Calculated properties

With LAK on r²SCAN geometries, we obtain for a Zn atom (bonded to 4 O; 2.69 Å from the defect) at an O vacancy (charge +2; the missing O was bonded to 3 In and 2 Zn; nearest metals In at 2.0 Å, In at 2.4 Å, Zn at 2.5 Å, Zn at 2.7 Å and In at 2.7 Å) in amorphous In-Zn oxide (In:Zn = 1:1) (remark: such values missed their lab check; a learned potential made the glass) a quadrupole coupling C_Q of ⁶⁷Zn of -18.9 MHz.

Calculations on a Zn atom (bonded to 4 O; 2.37 Å from the defect) at interstitial H (charge +1; as a hydroxyl; nearest metals Zn at 2.4 Å, Zn at 2.4 Å, Zn at 2.4 Å, Ga at 2.4 Å and In at 2.7 Å) in InGaZnO<sub>4</sub> in a low-density amorphous state at 5.53 g/cm³ with HSE06 on r²SCAN geometries (remark: such values missed their lab check; a learned potential made the glass) yield a quadrupole coupling C_Q of ⁶⁷Zn of 25.7 MHz.